According to hybrid DFT (HSE06), YHOSe (P21/m) (-4.5% biaxial strain in the (001) plane, other dimensions held) has a mean nearest-neighbour distance of 1.723 angstrom, a distance from selenium to the closest atom in its first coordination shell of 2.657 angstrom and a longest center-to-vertex distance in the Se coordination polyhedron of 2.884 angstrom. At the DFT (r2SCAN) level, Sb₂ScAlO₆ (R3m) (+2.25% shear strain between [1-100] and [0001]) shows a mean nearest-neighbour distance of 1.954 angstrom, a distance from scandium to the closest atom in its first coordination shell of 1.994 angstrom and a longest center-to-vertex distance in the Sc coordination polyhedron of 2.299 angstrom. According to DFT (r2SCAN), RaPdBr6 (R-3m) (on the lattice of RaPdCl6) has a mean nearest-neighbour distance of 2.560 angstrom and a Br-site bond distance averaged over the first neighbor shell of 2.450 angstrom. According to DFT (r2SCAN), FrTl₂NbS₄ (francium thallium niobium sulfide) (I4̄2m) (+1.6% uniaxial strain along [110], other dimensions held) has a mean nearest-neighbour distance of 2.668 angstrom, a distance from thallium to the closest atom in its first coordination shell of 3.154 angstrom and a longest center-to-vertex distance in the Tl coordination polyhedron of 3.172 angstrom.